Computed values

TiSe2 (space group P63mc); rVV10 (remark: without LO-TO splitting); highest zone-center phonon: 291 cm⁻¹
AgVF6 (space group C2/m); WC; computed band gap: 1.0 eV